Calculated properties

[DFT-r2SCAN] BiMoTi2 (P4/mmm, no. 123), neutral Mo antisite on the Ti site, supercell size: 32 atoms: mean outward displacement of first-shell atoms from the defect site = -0.006 angstrom, maximum change in position of a host atom = 0.016 angstrom
[MEAM (force field)] Co2Fe2Mn3 (R-3m, no. 166): lowest zone-centre optic mode frequency (negative when imaginary) = 46.87 cm^-1
[r2SCAN+D3(BJ)-ATM+SOC] NbTaHf (P3m1, no. 156), vanadium-for-Nb substitution, 1 out of 9: average DOS within approximately ±0.4 eV of the Fermi level = 1.220 states/eV per atom
[MS-PBEl] GeSi5C2 (P3m1, no. 156), S-for-C substitution (next to 4 Si), 1 out of 8 (remark: doubtful: it includes the strain energy of another functional's geometry): ΔE_sub = -0.68 eV
[DFT-r2SCAN] Al3Ga5P5As3 (P1, no. 1), neutral Al antisite on the Ga site (site 4 of 5), supercell size: 32 atoms: calculated maximum gap around the Fermi energy = 0.766 eV, calculated electronic gap between occupied and empty levels = 0.766 eV
[DFT-PBEsol] AlCrHfC (P-6m2, no. 187), Sn-for-Al substitution (next to 6 Al and 6 Cr), 1 out of 8: average DOS within approximately ±0.4 eV of the Fermi level = 0.597 states/eV per atom, spin polarization near the Fermi level = 16.49 %, net μ_spin per cell = 11.34 μB, largest atomic spin magnetic moment = 1.335 μB
[PET-OMAD-S (machine-learned potential)] GaAlZn2Ag2Se6 (P1, no. 1): Hill shear modulus = 21.40 GPa, aggregate Young's modulus Y (VRH) = 57.29 GPa, frequency of the highest optical mode at Γ in the computed cell = 370.7 cm^-1, formation energy referenced to the Cm phases of AgZnGaSe3 and AgZnAlSe3 = 0.288 meV per atom, ν_VRH = 0.339, polycrystalline P-wave velocity = 4.039 km s⁻¹
[DFT-PBEsol] Tl3AgTe2 (P2_1/c, no. 14), neutral Tl antisite on the Ag site, pure-element reservoirs, 24-atom supercell: ΔE_f = 0.29 eV